With HSE06 hybrid DFT, we obtain for Te on O's site in monoclinic ZrO2 (P21/c) (charge +1, spin 1/2, on the O site with 3 Zr at a mean 2.09 Å, about C1 symmetry, nucleus: Zr with 6 O at 2.04 to 2.31 Å and 1 Te at 2.71 Å, 2.71 Å from the atom with the most spin) (remark: this charge is never the stable one; the sign means little, as η is near 1) a ⁹¹Zr nuclear quadrupole coupling constant (NQCC) of 25.8 MHz and a η of 0.93.